{"compound": "rhombohedral Y3RhZn8", "space_group": "R3m, No. 160", "method": "r2SCAN meta-GGA", "formation energy [eV per atom]": -0.40}
{"compound": "RbPrNb2O7", "space_group": "Imma", "method": "r2SCAN meta-GGA", "formation energy [eV per atom]": -3.06}